Calculations on Sc₅Pd₂Ga₅ intermetallic (space group Immm, no. 71) with DFT-r2SCAN yield a Vzz(Pd) of 2.02 ×10²¹ V/m², an EFG asymmetry (Pd) of 0.79, a magnitude of the Pd quadrupole coupling constant of 32.2 MHz and a max. NQR freq. (Pd) of 8.82 MHz.